With LAK on r2SCAN geometries, we obtain for an O atom (bonded to 1 Ga and 2 Zn at 1.83 to 2.00 Å) in a-GaZnO (Ga:Zn = 1:2) (melt-quench model no. 6, without defects) (remark: such values missed their lab check; a learned potential made the glass) a ¹⁷O quadrupolar coupling constant C_Q of 4.49 MHz.
With r²SCAN, we obtain for an O atom (bonded to 4 In; 3.12 Å from the defect) at interstitial H (charge -1; as a hydroxyl; nearest metals Ga at 2.4 Å, In at 2.5 Å, In at 2.6 Å, Ga at 2.9 Å and In at 3.1 Å) in amorphous In-Ga-Zn-O (In:Ga:Zn = 3:1:1) (remark: such values missed their lab check; a learned potential made the glass; it may ionize in a larger cell; metals trap two of the electrons, and in HSE06 such forms are almost never as stable as charge +1; includes a lasting rearrangement of the glass; the sign means little, as η is near 1) a ¹⁷O quadrupolar coupling constant C_Q of -1.25 MHz and an asymmetry parameter η of the electric field gradient tensor of 0.94.
Calculations on an O atom (bonded to 1 In and 2 Ga; 3.76 Å from the defect) at interstitial H (charge +1; as a hydroxyl; nearest metals Ga at 2.4 Å, Ga at 2.5 Å, In at 2.5 Å, Ga at 2.7 Å and Ga at 3.3 Å) in a-InGaO (In:Ga = 1:5) with LAK on r2SCAN geometries (remark: such values missed their lab check; a learned potential made the glass) yield a ¹⁷O quadrupolar coupling constant C_Q of 5.09 MHz.
With r2SCAN with semicore states, we obtain for an O atom (bonded to 1 Ga and 2 Zn at 1.83 to 2.00 Å) in amorphous Ga-Zn oxide (Ga:Zn = 2:1) (defect-free, quenched sample 4) (remark: such values missed their lab check; a learned potential made the glass) a ¹⁷O quadrupolar coupling constant C_Q of -3.58 MHz.
With LAK on r2SCAN geometries, we obtain for an O atom (bonded to 3 Ga; 3.27 Å from the defect) at interstitial H (charge -1; as H on metal; nearest metals Ga at 1.6 Å, Ga at 2.0 Å, Ga at 3.1 Å, Ga at 3.6 Å and Ga at 3.6 Å) in glassy Ga2O3 (remark: such values missed their lab check; a learned potential made the glass; usually not the lowest form at this charge) a ¹⁷O quadrupolar coupling constant C_Q of 5.50 MHz.
With HSE06 on r2SCAN geometries, we obtain for an O atom (bonded to 2 Ga and 2 Zn; 2.64 Å from the defect) at an O vacancy holding one H (charge -1; as H on metal; the missing O was bonded to 1 In and 2 Ga; nearest metals In at 1.8 Å, Ga at 1.8 Å, Ga at 2.4 Å, Zn at 2.8 Å and In at 2.9 Å) in amorphous In-Ga-Zn-O (In:Ga:Zn = 2:3:1) (remark: such values missed their lab check; a learned potential made the glass; metals trap two of the electrons, and in HSE06 such forms are almost never as stable as charge +1) a ¹⁷O quadrupolar coupling constant C_Q of 2.38 MHz.
With LAK on r2SCAN geometries, we obtain for an O atom (bonded to 2 In and 2 Ga; 2.47 Å from the defect) at interstitial H (charge -1; as H on metal; nearest metals In at 1.8 Å, In at 1.9 Å, Ga at 2.9 Å, Ga at 3.0 Å and Ga at 3.1 Å) in amorphous In-Ga-Zn-O (In:Ga:Zn = 3:2:1) (remark: such values missed their lab check; a learned potential made the glass; usually not the lowest form at this charge; includes a lasting rearrangement of the glass) a ¹⁷O quadrupolar coupling constant C_Q of -2.88 MHz.
Calculations on an O atom (bonded to 4 In; 2.95 Å from the defect) at interstitial H (charge +1; as a hydroxyl; nearest metals In at 2.6 Å, In at 2.7 Å, In at 2.7 Å, Zn at 2.9 Å and Ga at 2.9 Å) in amorphous In-Ga-Zn-O (In:Ga:Zn = 5:1:6) with r²SCAN (remark: such values missed their lab check; a learned potential made the glass; includes a lasting rearrangement of the glass) yield a ¹⁷O quadrupolar coupling constant C_Q of 3.56 MHz and an asymmetry parameter η of the electric field gradient tensor of 0.62.
With r²SCAN, we obtain for an O atom (bonded to 2 Ga and 1 Zn; 3.11 Å from the defect) at interstitial H (charge -1; as H on metal; nearest metals Ga at 1.6 Å, Ga at 2.3 Å, Ga at 2.6 Å, Ga at 3.0 Å and Ga at 3.2 Å) in a-GaZnO (Ga:Zn = 5:1) (remark: such values missed their lab check; a learned potential made the glass; usually not the lowest form at this charge) a ¹⁷O quadrupolar coupling constant C_Q of 4.20 MHz and an asymmetry parameter η of the electric field gradient tensor of 0.10.
With HSE06 on r2SCAN geometries, we obtain for an O atom (bonded to 1 In and 2 Ga; 3.00 Å from the defect) at interstitial H (charge +1; as a hydroxyl; nearest metals In at 2.6 Å, In at 2.8 Å, In at 2.8 Å, Ga at 3.3 Å and In at 3.6 Å) in a-InGaO (In:Ga = 2:1) (remark: such values missed their lab check; a learned potential made the glass) a ¹⁷O quadrupolar coupling constant C_Q of 5.23 MHz.
Calculations on an O atom (bonded to 1 In and 2 Ga at 1.84 to 2.11 Å) (the lower in coupling of 2 such) in a-InGaO (In:Ga = 1:2) (melt-quench model no. 7, without defects) with r2SCAN with semicore states (remark: such values missed their lab check; a learned potential made the glass) yield a ¹⁷O quadrupolar coupling constant C_Q of 4.03 MHz.
With HSE06 on r2SCAN geometries, we obtain for an O atom (bonded to 4 Zn; 2.84 Å from the defect) at an O vacancy with one H 2.2 Å away (charge -1; as H on metal; the missing O was bonded to 1 In and 3 Zn; the metals nearest to the vacant site are Zn at 1.6 Å, In at 1.9 Å, Zn at 2.1 Å, Zn at 2.2 Å and Zn at 3.2 Å) in amorphous In-Zn oxide (In:Zn = 1:3) (remark: such values missed their lab check; a learned potential made the glass; the structure isn't a minimum in HSE06; it may ionize in a larger cell; metals trap two of the electrons, and in HSE06 such forms are almost never as stable as charge +1) a ¹⁷O quadrupolar coupling constant C_Q of -2.26 MHz.